Calculated properties

Compound	Symmetry	Functional	Lowest optical phonon frequency at Γ (imaginary shown as negative) [1/cm]
84R-SiC	R3m, No. 160	DFT-PBEsol	33.05
Ag2SnCl6	R-3	rev-vdW-DF2	20.01